{"compound": "amorphous multicomponent oxide with In, Ga and Zn cations in a mole ratio of 5:1:6", "system": "O atom (neighbours Zn at 2.03 Å (which has 4 O), In at 2.10 Å (5 O), In at 2.11 Å (6 O), In at 2.17 Å (6 O); 3.94 Å from the defect) at an O vacancy holding one H (charge -1; as H on metal; the missing O was bonded to 1 In and 3 Zn; nearest metals Zn at 1.6 Å, Zn at 1.8 Å, In at 2.0 Å, Zn at 2.2 Å and Zn at 3.1 Å)", "method": "DFT-r2SCAN", "remark": "such values missed their lab check; a learned potential made the glass; it may ionize in a larger cell; metals trap two of the electrons, and in HSE06 such forms are almost never as stable as charge +1", "¹⁷O QCC (C_Q) [MHz]": 3.66, "asymmetry parameter of the nuclear quadrupole interaction": 0.51}
{"compound": "V_O + 2 F near the amorphous SiO2/amorphous InGaZnO4 interface, model 2", "system": "d_int = 1.8 Å (in a-SiO2, from interface #2)", "method": "DFT-HSE06", "remark": "one site in one model; not checked against measurements", "EB (positive = exothermic binding) from 2 atomic F, same charge 0 on both sides of the reaction [eV]": 9.54, "energy required to remove 2 F as free atoms, with EF at the VBM of amorphous InGaZnO4 [eV]": 3.95, "passivation energy gain relative to 2 free F atoms (positive = bound), for a midgap Fermi level in a-InGaZnO4 [eV]": 6.58, "total binding energy with respect to 2 isolated F atoms (positive = stable), Fermi level at the a-InGaZnO4 conduction band edge [eV]": 9.20}
{"compound": "free-standing (-111) slab of monoclinic (P21/c) HfO2 with 5 cation layers", "system": "double-sided H2O adsorption, 2 per side per 44 Å² cell", "method": "r²SCAN+rVV10", "remark": "not checked against measurements", "average net cation charge from Bader analysis in cation layer 1 from the surface, mean of both surfaces [e]": 2.65, "average net cation charge from Bader analysis in cation layer 2 from the surface, mean of both surfaces [e]": 2.66, "average net cation charge from Bader analysis in cation layer 3 from the surface, mean of both surfaces [e]": 2.66}
{"compound": "amorphous In-Zn oxide (In:Zn = 2:1)", "system": "O atom (bonded to 3 In; 2.91 Å from the defect) at an O vacancy holding one H (charge -1; as H on metal; the missing O was bonded to 3 In; nearest metals In at 1.5 Å, In at 2.1 Å, In at 2.4 Å, Zn at 2.4 Å and In at 3.6 Å)", "method": "DFT-r2SCAN", "remark": "not checked against measurements; a learned potential made the glass; it may ionize in a larger cell; metals trap two of the electrons, and in HSE06 such forms are almost never as stable as charge +1; includes a lasting rearrangement of the glass; without the cell's charged background, about 0.2 eV higher per unit of positive charge; with the core hole its sign may differ", "initial-state O 1s core-level shift (CLS) from the mean O binding energy in the defect-free film [eV]": -0.47, "initial-state O 1s core-level binding energy shift relative to the same atom in the defect-free structure [eV]": -0.05}
{"compound": "gaseous CClBr2I⁺", "system": "doublet, rearranged, cation of: dibromochloroiodomethane", "method": "ωB97X-D3(BJ)", "remark": "the ion is at best metastable", "net Hirshfeld spin population at the Cl site": 0.00, "lowest Hirshfeld spin population on a single Br atom": 0.00, "maximum Hirshfeld net spin (α − β) at any one bromine centre": 0.34, "net Hirshfeld spin population at the I site": 0.64}
{"compound": "sinoite (disilicon dinitride oxide)", "system": "H_i defect, charge 0, spin 1/2, about Cs symmetry, nucleus: H with 2 O at 2.34 to 2.44 Å and 2 N at 2.55 Å, part of the defect and with the most spin", "method": "PBEsol on HSE06 geometries", "remark": "this charge is never the stable one", "isotropic ¹H HFCC a_iso [MHz]": 1320, "axial component b of the ¹H hyperfine tensor (with A∥ = a + 2b) [MHz]": -1.03, "N↑ − N↓ in the atom's Voronoi cell [electrons]": 0.823}
{"compound": "wurtzite AlN with Li on 4.17% of the cation sites and V on 4.17% of the cation sites", "system": "stress-free, one quasi-random Al44Li2V2N48 cell, lowest unconstrained path found for polarization reversal in 48 formula units", "method": "HSE06 on r²SCAN+rVV10 geometries", "calculated bandgap (at the transition state) [eV]": 2.04}
{"compound": "non-crystalline In-Zn oxide of metal composition In:Zn = 1:5", "system": "Zn atom (bonded to 5 O at 1.96 to 2.39 Å), quenched sample no. 2, free of defects", "method": "HSE06 on r²SCAN geometries", "remark": "such values missed their lab check; a learned potential made the glass; the sign means little, as η is near 1", "QCC C_Q for Zn-67 [MHz]": -15.1}
{"compound": "rutile titania", "system": "Pb_Ti defect, each chemical potential set to the energy per atom of the pure element", "method": "DFT-HSE06", "remark": "a hybrid suits this metal reservoir poorly; not checked against measurements", "midgap formation energy [eV]": 7.91, "most stable charge state with the Fermi level at midgap [e]": 0.00, "charge-state 0 formation energy (EF at the VB maximum) [eV]": 7.91, "charge-state -2 formation energy (EF at the VB maximum) [eV]": 13.33}
{"compound": "(110) facet of IrAl, Al/Ir-terminated, with adsorbed NO", "system": "slab cell with a surface area of 1.02 nm²", "method": "RPBE//rev-vdW-DF2", "remark": "not checked against measurements; at best metastable in rev-vdW-DF2", "mean adsorption energy (per adsorbate, negative for favorable adsorption) at a surface density of 13.7 nm⁻² [eV]": -0.44}
{"compound": "β-Si3N4(0001) surface with 6.0 NH2/nm² and 6.0 NH/nm²", "system": "reaction N-H* + Hf(MeCp)2Me(OMe) → N-Hf(MeCp)2(OMe)* + CH4 (first ligand exchange), in-plane supercell area 1.50 nm²", "method": "transition-state theory on rev-vdW-DF2//r²SCAN+rVV10", "remark": "r2SCAN+rVV10 missed its lab check on barriers", "log10[k(100 °C)/s⁻¹], starting from the adsorbed state": -7.4, "log10[k(200 °C)/s⁻¹], starting from the adsorbed state": -3.2, "log10[k(300 °C)/s⁻¹], starting from the adsorbed state": -0.5, "log10[k(400 °C)/s⁻¹], starting from the adsorbed state": 1.4}
{"compound": "initially clean TiN(100) after adsorption of 22.4 O atoms per nm²", "system": "removal of one surface atom as Ti(g), 0.71 nm² slab cell", "method": "RPBE//r²SCAN+rVV10", "remark": "not checked against measurements; a rebuilt layer, which a real surface needn't reach; an upper bound; the slab may be too thin", "E_rem, lowest value among the sites found, any ligands sourced from the surface [eV]": 8.25}
{"compound": "an isolated pair of neutral Cl atoms", "system": "lowest electronic state found, relative to the separate atoms", "method": "scalar-relativistic LDA", "remark": "not checked against measurements", "E_int at R = 0.15 Å [eV]": 10239.5, "E_int at R = 0.2 Å [eV]": 5877.4, "E_int at R = 0.25 Å [eV]": 3713.9, "E_int at R = 0.3 Å [eV]": 2553.2, "E_int at R = 0.35 Å [eV]": 1810.7, "E_int at R = 0.4 Å [eV]": 1281.8}
{"compound": "bare Ir(111) following chlorine adsorption, 3.9 × 10¹⁴ cm⁻² Cl added", "system": "0.76 nm² slab cell", "method": "r²SCAN+rVV10", "mean Bader charge on adsorbed Cl coordinated to 3 Ir at the fcc site [e]": -0.38, "average d(Cl–Ir) (added Cl at fcc site, bound to 3 Ir) [angstrom]": 2.506}
{"compound": "the aqueous conversion of [Sc(HO2)3(H2O)3] (distorted dodecahedral, singlet, ligand bound by 3 O and 2 OH, protonated at O and coordinated O ×2) to [Sc(HO2)3(H2O)2] (pentagonal bipyramidal, singlet, ligand bound by 3 O and 2 OH, protonated at O and coordinated O ×2)", "system": "balanced by liquid water; ligand, in any protonation state: peroxide", "method": "LC-ωPBE-D3(BJ)/SMD//B3LYP-D4 with no outer waters", "remark": "not checked against measurements", "standard free energy change ΔG° at 25 °C [kJ mol⁻¹]": -7.4}
{"compound": "low-density amorphous InGaZnO4 (5.24 g/cm³)", "system": "O atom (bonded to 1 Ga and 3 Zn at 1.90 to 2.00 Å), quenched sample no. 4, free of defects", "method": "HSE06 on r²SCAN geometries", "remark": "such values missed their lab check; a learned potential made the glass", "¹⁷O QCC (C_Q) [MHz]": 1.72}
{"compound": "bixbyite indium(III) oxide", "system": "Cr_In defect, In site, CN = 6 (O), d_avg = 2.19 Å, M = 1 μB (q = +2), 2 μB (q = +1)", "method": "DFT-r2SCAN", "remark": "from an extrapolated curve; such barriers missed their lab check, and real ones can be far lower", "classical barrier to electron trapping by the defect in charge state +2, from configuration-coordinate curves [eV]": 0.02, "non-radiative electron-capture barrier by Marcus theory, starting from charge state +2 [eV]": 0.04}
{"compound": "(La_Hf, V_O) defect pair at the 180° domain wall parallel to (100) in the polar orthorhombic Pca2₁ phase of Hf0.5Zr0.5O2", "system": "with the tetragonal pattern reversed and the polar layers in register, cations ordered in planes that alternate along c, charge +1, defect at (0, 0, 0) and (0.25, -0.25, 0.25) of the non-polar parent's cell, 3-fold O site, one defect per 51 Å² of wall, wall moving with oxygen crossing the cation plane", "method": "LDA on r²SCAN+rVV10 geometries", "remark": "not checked against measurements; the defect changes its form as the wall passes; a layer can be half reversed, so the wall's places are only nominal; the defect's form is only metastable; the wall slides freely from some places; a well on the path isn't counted; uncorrected for its images' field, which can attract the wall", "overall DW propagation barrier across the defect site (easier direction) [eV]": 1.435, "overall energy barrier for the domain wall to pass the defect, harder direction [eV]": 1.443}
{"compound": "an O vacancy in amorphous In-Ga oxide (In:Ga = 1:5)", "system": "180-atom sample no. 7, Fermi level at the conduction band minimum, against ½O2", "method": "HISS", "remark": "a learned potential made the glass; not checked against measurements", "sum of the lowest formation energy and the long-range migration barrier, charge +2 [eV]": 5.21}
{"compound": "solid W(acac)(OMe)3O", "system": "crystalline molecular solid, P21/c symmetry, primitive-cell Z = 4", "method": "r²SCAN-D4//rev-vdW-DF2", "remark": "the same calculation in rev-vdW-DF2 missed its lab check on differences between like compounds", "sublimation energy excluding zero-point and thermal contributions [kJ mol⁻¹]": 120.6, "molar enthalpy of sublimation at T = 298 K [kJ mol⁻¹]": 115.3, "change in D4 dispersion energy on sublimation (static, gas minus crystal) [kJ mol⁻¹]": 57.7}
{"compound": "O on N's site in a stack of amorphous SiO2 between TaN(001) electrodes with 4.0 more O per nm²", "system": "in the electrode's outer plane at interface 1, at a site bonded to 5 Ta, 8.0×10¹³ per cm²", "method": "LAK", "remark": "one site in one model; only its sign was checked against measurements", "ΔΦe, positive for increasing effective work function [eV]": -0.04}
{"compound": "clean Si(001)-(2×1) surface", "system": "band of the P-H stretch of PH2 bonded to Si (2 modes per cell) at the reacting site after the step PH3(g) → PH2* + H* (at the two atoms of one dimer (bare Si and bare C)), 2.4 nm² per periodic cell", "method": "r²SCAN+rVV10", "remark": "the product may have lower forms", "ω_harm (lowest mode of the band) [cm^-1]": 2343, "ω_harm (highest mode of the band) [cm^-1]": 2377}
{"compound": "surface reaction CH3CH2CH2CH(a) → CH3CH2CH2C(a) + H(a) on the Si termination of TiSi(210) (unit cell axes b < c < a)", "method": "r²SCAN+rVV10//rev-vdW-DF2", "remark": "the same calculation in rev-vdW-DF2 missed its lab check", "ETS − EIS, with the adsorbed reactant as initial state [eV]": 0.99}
{"compound": "Ni(dmap) adsorbed on Ni-terminated δ-Ni2Si(100) (axes b < a < c)", "system": "dmap: 1-dimethylamino-2-propoxide", "method": "r²SCAN+rVV10//rev-vdW-DF2", "remark": "the same calculation in rev-vdW-DF2 missed its lab check", "formation energy E_f with respect to solid nickel and gaseous CH4, H2O, NH3 and H2 [eV]": 3.21}